| Compound | System | Method | net magnetic moment μ [μ_B/atom] |
|---|---|---|---|
| alpha-ferric oxide(11-20) slab | 9.4 Å thick layer | HSE06 hybrid DFT | 1.8 |